## tetragonal HfPt12Sn3 (P4/mmm)
DFT (r2SCAN) results
magnetic moment: 0.00 Bohr magnetons per atom

## MgCd3S4 (P-43m)
r2SCAN, averaged at 300 K, over all directions results
average effective mass of holes: 1.06 m₀

## tetragonal niobium oxide tribromide (P-421m)
r2SCAN+rVV10 results
self-trapped hole (STH) level above E_v: 1.52 eV
stabilisation energy of the self-trapped hole relative to the delocalised hole: 0.372 eV

## (21-30) hexagonal Ti2Cr3Si surface (P63/mmc), non-spin-polarized
DFT (r2SCAN) results
electron work function: 3.88 eV

## Ti2IrGa3 (P63/mmc), no spin
DFT (r2SCAN) results
calculated band-gap energy: 0.00 eV

## Ti2SnO6 (P-31m)
hybrid DFT (HSE06) results
calculated E_g (direct): 4.00 eV

## rhombohedral GaRhF6 (R-3), temperature: 300
Boltzmann equation in PET-MAD, on a structure that the potential relaxed and DFT didn't results
average phonon thermal conductivity at 300 K from Boltzmann transport with an ML potential: 16.37 W/(m·K)
largest eigenvalue of the κ_l tensor at 300 K (MLIP + BTE): 20.21 W/(m·K)
smallest principal value of the MLIP-based BTE lattice thermal conductivity tensor at 300 K: 14.45 W/(m·K)
κ_L,max/κ_L,min at 300 K (MLIP, BTE): 1.40
directionally averaged lattice thermal conductivity κ_L of the isotopically pure crystal at 300 K from the phonon BTE with an ML potential: 16.40 W/(m·K)
average phonon linewidth as a percentage of frequency at 300 K from a BTE calculation with a machine learning potential (MLP): 1.80 %

## MoTeSe (P-3m1)
r2SCAN+rVV10 results
calculated band-gap energy: 0.60 eV

## orthorhombic lead hexafluorozirconate (Cmme)
r2SCAN, harmonic results
lowest zone-center optical phonon frequency from r2SCAN (imaginary modes shown as negative): -28 cm^-1
highest zone-centre mode frequency from r²SCAN, neglecting LO–TO splitting: 558 cm^-1
min. cell-doubling phonon freq. (r2SCAN, imaginary as negative): 37 cm^-1
r2SCAN most negative phonon frequency (0 if no imaginary modes): -28 cm^-1
highest phonon frequency calculated with r2SCAN: 598 cm^-1

## (11-22) hexagonal Ta2Ni3Ge surface (P63/mmc)
DFT (r2SCAN) results
electron work function: 4.42 eV

## triclinic ZrTi7(CO3)16 (P-1)
r2SCANh results
formation enthalpy: -2.01 eV/atom

## tetragonal Ba2GdMoO6 (I4/m)
DFT (r2SCAN) results
maximum magnetic moment on an individual atom: 6.85 μB
volume magnetization μ_0M: 0.62 T
energy advantage of parallel spin alignment over the best alternative arrangement: 12 meV per magnetic atom